compound & system & functional & remark & computed mean energy of the minority-spin Ga p level in the gap (above the valence band edge) [eV] & computed bottom of the minority-spin Ga p level in the gap (above the valence band edge) [eV] & computed top of the minority-spin Ga p level in the gap (above the valence band edge) [eV] & filling of the minority-spin Ga p level in the gap [%] & share on Ga of the minority-spin Ga p level in the gap [%] \\
\hline
4H polytype of SiC (P6₃mc) with gallium substituted for 2.78% of its carbon atoms (1.3×10²¹ dopants per cm³) & neutral dopant in a periodic supercell, hexagonal site with 4 Si neighbors, undoped r2SCAN lattice parameters, 3m site symmetry, without SOC & LAK on r²SCAN geometries & not checked against measurements; another form is close in energy, and other methods may prefer it; the valence band edge is ill-defined & 1.10 & 0.64 & 1.79 & 67 & 31 \\
7.6×10²⁰ cm⁻³ Ga-doped SiC (polytype 3C, F-43m, C-site dopant fraction 1.56%) & periodically repeated neutral dopants, lattice constants fixed at the undoped r2SCAN values, no SOC & TASK on r²SCAN geometries & not checked against measurements & 1.25 & 0.88 & 1.51 & 67 & 31 \\